1. triclinic CmPSe4 (P-1): r2SCAN+rVV10 energy above hull (E_hull) 0.0 meV atom⁻¹, cohesive energy (E_coh) 4.01 eV/atom, calculated density 5.97 g/cm^3, total magnetic moment 0.00 μB per formula unit, E_form (SOC) -0.918 eV/atom